{"formula": "Ca2Cu3", "sg": "P-3m1", "case": "(11-20) surface, 8.2 Å film", "xc": "v2-sregTM", "density of states N(E) averaged over approximately EF ± 0.2 eV [states/eV per atom]": 0.582}
{"formula": "Zr2InN", "sg": "R-3m, rhombohedral", "case": "(11-20) face, film thickness 9.8 Å", "xc": "HSE12s", "remark": "doubtful: it includes the strain energy of another functional's geometry", "E_surf [J/m²]": 1.67}
{"formula": "SnGe2Te6", "sg": "C2/c, monoclinic", "xc": "DFT (LDA)", "remark": "doubtful: it includes the strain energy of another functional's geometry", "ΔHf [eV/atom]": 0.05}
{"formula": "Zn2NI", "sg": "Pnma, orthorhombic", "case": "Br_I, site fraction 1/8", "xc": "evGW0@r2SCAN", "calculated widest gap in the density of states around EF [eV]": 3.297, "calculated occupied-unoccupied gap [eV]": 3.297}
{"formula": "VIrCoAl", "sg": "F-43m, cubic", "case": "neutral Ir_Al, cell size N_atoms = 32", "xc": "DFT (PBEsol)", "density of states N(E) averaged over approximately EF ± 0.4 eV [states/eV per atom]": 0.786, "spin polarization ratio near the Fermi energy [%]": 35.23, "net μ_spin per cell [μ_B]": 12.06, "largest atomic spin magnetic moment [μ_B]": 1.217}
{"formula": "BaSrAl4O8", "sg": "Imm2, orthorhombic", "case": "neutral Li_i, 28-atom supercell, referenced to the pure elements", "xc": "hybrid DFT (HSE06)", "remark": "doubtful: it includes the strain energy of another functional's geometry", "formation energy E_f [eV]": 1.90}
{"formula": "Te3SeO8", "sg": "C2", "xc": "DFT (PBEsol)", "bulk modulus K [GPa]": 39}
{"formula": "Nb3Fe7CoAl", "sg": "P3m1", "xc": "DFT (PBEsol)", "remark": "not the ground state", "density of states N(E) averaged over approximately EF ± 0.4 eV [states/eV per atom]": 1.178, "spin polarization ratio near the Fermi energy [%]": -0.26, "largest atomic spin magnetic moment [μ_B]": 1.247}